DFT results

Within r2SCAN, the H–Te complex (H_i–Te_As) in zinc-blende aluminum arsenide (net charge 0 e) (remark: such values missed their lab check; one k-point can split like atoms by about 0.3 eV) is found to have an initial-state chemical shift of the As 3d binding energy with respect to the defect-free host, averaged over 3 atoms located 2.5 Å from the center of the defect of -0.13 eV, an initial-state chemical shift of the As 3d binding energy with respect to the defect-free host, averaged over 3 atoms located 4.7 Å from the center of the defect of -0.12 eV, an initial-state As 3d core-level shift ΔEB with respect to the perfect crystal for the atom at 4.8 Å from the defect centre of 0.08 eV and an initial-state As 3d core-level shift ΔEB with respect to the perfect crystal for the atom at 6.1 Å from the defect centre of -0.13 eV.

Within r2SCAN, the vacancy–Se complex (VGa–SeAs) in ZB gallium(III) arsenide (net charge -2 e) (remark: such values missed their lab check; one k-point can split like atoms by about 0.3 eV) is found to have an initial-state chemical shift of the As 3d binding energy with respect to the defect-free host, averaged over 3 atoms located 2.8 Å from the center of the defect of -1.13 eV.